We ran PBEsol+DMFT at 600 K with a fixed double counting on Ti4V4Fe15Si9 (space group F-43m) (double counting: fixed, bands: pbesol, kelvin: 600) and found that its sensitivity of the electrical resistivity to a factor-of-ten decrease in the assumed scattering rate is 39 % and its paramagnetic DMFT electronic thermal conductivity at 600 K is 5.2 W/mK.

We ran r²SCAN on Hg2O4W (space group C2/c, No. 15) and found that its r2SCAN electronic dielectric constant is 5.44.

We ran r²SCAN on Nb3O16Sc4Ta (space group Pmm2, No. 25) and found that its crystal density is 5.21 g/cc, its energy above the lowest-energy combination of other phases is 35 meV/atom and its cohesive energy per atom is 7.06 eV/atom.

We ran perturbation theory (r2SCAN) on Te8S (space group C2) (temperature: 600, bands: hse06, carriers: holes, doping: 19) and found that its high-frequency dielectric constant ε_∞ used in the AMSET calculation is 19.6.

When a B2O6PRb(120) slab (space group Pna21, No. 33) is calculated with r²SCAN (remark: perhaps lowered by a distortion), the γ_surf is 0.5 J m⁻².

We ran r²SCAN on a Si6TaW2(131) slab (space group C222, No. 21) and found that its γ_surf is 2.0 J m⁻².

We ran r²SCAN on HgKSbTe3 (space group P21/c, No. 14) and found that its crystal density is 5.72 g/cc, its energy above the lowest-energy combination of other phases is -9 meV/atom and its cohesive energy per atom is 2.26 eV/atom.

When CuBeF4 (space group C2/c) is calculated with r2SCAN+U, the crystal density is 3.70 g/cc and the energy above the lowest-energy combination of other phases is 25 meV/atom.

We ran r2SCANh on Au2CdS4Si (space group I-42d, No. 122) and found that its high-frequency dielectric constant ε_∞ is 4.41, its frequency of the lowest-lying optic mode at the zone centre is 28 cm-1 and its max. Gamma-point phonon frequency (incl. LO/TO splitting) is 540 cm-1.

When TaPt2 (space group Immm) is calculated with r²SCAN, the E_f is -0.8 eV/atom.

When AlS (space group Pnma, No. 62) is calculated with r²SCAN, the E_f is -1.0 eV/atom.

When KMo3O8Sc (space group P63mc, No. 186) is calculated with r2SCAN+U, the E_f is -2.2 eV/atom.

When AlTb3 (space group P63/mmc, No. 194) is calculated with r2SCAN, harmonic, the lowest optical phonon frequency ω_opt(Γ) in r2SCAN (< 0 if imaginary) is 29 cm-1, the r2SCAN maximum zone-center phonon frequency without the nonanalytic correction is 244 cm-1, the lowest r2SCAN vibrational frequency among modes that double the unit cell (negative for an imaginary mode) is 23 cm-1, the most negative vibrational frequency with the r2SCAN meta-GGA (0 if all frequencies are real) is 0 cm-1, the maximum phonon energy ħω_max (r²SCAN) is 244 cm-1 and the average phonon frequency (r2SCAN) is 112 cm-1.

We ran r²SCAN on As2Si5 (space group C2/m, No. 12) (temperature: 300) and found that its max. principal κ_L (300 K, BTE, r2SCAN) is 56.02 W/mK, its isotopically pure average lattice thermal conductivity at room temperature (r2SCAN, BTE) is 32.57 W/mK, its four-phonon contribution to the total scattering rate of heat-carrying phonons at room temperature (BTE, r2SCAN) is 6.0 %, its r2SCAN BTE mean free path Λ_50 at 50% thermal conductivity accumulation at room temperature is 248.8 nm, its aa component of the lattice thermal conductivity tensor at room temperature (BTE with r2SCAN force constants) is 22.38 W/mK and its lattice thermal cond. κ_latt ∥ b (T = 300 K, r2SCAN, Boltzmann eq.) is 56.02 W/mK.

When F3Li7O6V2 (space group Cmcm, No. 63) is calculated with r2SCAN+U (remark: the magnetic order is undecided), the largest atomic magnetic moment is 0.74 μB, the volume magnetization μ_0M is 0.13 T and the energetic preference for ferromagnetism over the lowest-lying alternative ordering is -1 meV per magnetic atom.

We ran HSE06, on the structure from r2SCAN+rVV10, of the electrons alone, at long wavelengths on AsGa4Sb3 (space group P-43m, No. 215) and found that its HSE06 birefringence is 0.000 and its refractive index n (HSE06) is 3.650.

When LiNaS3ScSeY (space group R3m, No. 160) is calculated with r²SCAN, the rigidity modulus is 34 GPa and the Young's modulus (Y) is 83 GPa.

We ran r²SCAN on Al2BeO6Si (space group Pnma, No. 62) and found that its mean atomic volume is 8 Å³/atom.

When a C3U2V2(201) slab (space group C2/m, No. 12) is calculated with r²SCAN, the γ_surf is 2.1 J m⁻².

We ran HSE06 on LiDy4MgHfTaO12 (space group P-1) (remark: 4f levels left out) and found that its theoretical energy band gap is 5.7 eV.

We ran strained cells' levels (r2SCAN, without spin-orbit coupling) on chalcopyrite CuGaTe2 (space group I-42d, No. 122) and found that its hole deformation potential Ξ_h is 2.4 eV.

We ran Boltzmann equation in the hybrid HSE06 on IrSSi (space group P21/c, No. 14) (temperature: 300) and found that its orientation-averaged phonon thermal conductivity at room temperature calculated with the HSE06 hybrid functional is 38.2 W/mK, its smallest principal value of the HSE06 BTE lattice thermal conductivity tensor at room temperature is 33.67 W/mK, its ratio of κ_L along the most conductive direction to that along the least conductive at room temperature (Boltzmann transport, HSE06) is 1.24, its avg. phonon linewidth/frequency (300 K, BTE, HSE06) is 0.34 % and its coherence fraction κ_C/κ_L at room temperature (HSE06, BTE) is 0.17 %.

When AlVO4 (space group C2/m) is calculated with r2SCANh, the E_f is -2.9 eV/atom.

We ran optB88-vdW on Mo4P3Te2 (space group R3m) and found that its crystal density is 7.41 g/cc, its energy above the lowest-energy combination of other phases is 43 meV/atom and its density of states at the Fermi level is 0.33 per eV per atom.

When AlB2CrO6 (space group C2/m, No. 12) is calculated with r²SCAN, the bulk modulus K is 192 GPa.

Measurements on Se2Sn (trigonal, P-3m1) find an electron mass of 0.4 m_e. We ran HSE06 with spin-orbit coupling where it matters, over all directions on Se2Sn (space group R-3m, No. 166) (carriers: electrons) and found that its electron band mass is 0.34 m₀.

We ran HSE06+D3 on AsCd2I (space group Pmc21, No. 26) and found that its E_f is -0.3 eV/atom.

We ran r2SCAN+U, with HSE06's ε∞ on Cu3Be2B6O14 (space group P-43m) and found that its static dielectric constant κ is 13.

We ran HSE06 on B3ON2F (space group P212121) and found that its theoretical energy band gap is 6.0 eV.

Measurements on Sc2O3 (Ia-3) find a cohesive energy of 7.07 eV per atom (heats of formation). Measurements on Sc2O3 (body-centred cubic, Ia-3) find a density of 3.864 g/cm³. We ran r²SCAN on Sc2O3 (space group Pna21) and found that its crystal density is 3.72 g/cc, its energy above the lowest-energy combination of other phases is 95 meV/atom and its cohesive energy per atom is 7.08 eV/atom.

When a BeReTaW(110) slab (space group F-43m, No. 216) is calculated with r²SCAN, the E_vac − E_F is 4.1 eV.

When LiHf3AlC4 (space group R3m) is calculated with r²SCAN, the crystal density is 9.84 g/cc, the energy above the lowest-energy combination of other phases is 102 meV/atom, the cohesive energy per atom is 6.81 eV/atom and the density of states at the Fermi level is 0.14 per eV per atom.